We ran DFT (r2SCAN) on the Mo-Pt-Zn compound MoPt9Zn2 (#123) and found that its avg. Bader charge (Mo) is 1.31 e, its avg. Bader charge (Pt) is -0.32 e and its avg. Bader charge (Zn) is 0.78 e.
We ran DFT (r2SCAN) on the Tb-Pt-In compound TbPt2In (#194) and found that its avg. Bader charge (Tb) is 1.71 e, its avg. Bader charge (Pt) is -1.17 e and its avg. Bader charge (In) is 0.64 e.